Simulation summary

Task: estimate the optB88-vdW result for Zr substituting for Hf in HfTaB4 (space group P6/mmm) (1 in 4) (remark: doubtful).
Answer: D(E) averaged from about 0.4 eV below to about 0.4 eV above E<sub>F</sub> 0.242 states/eV per atom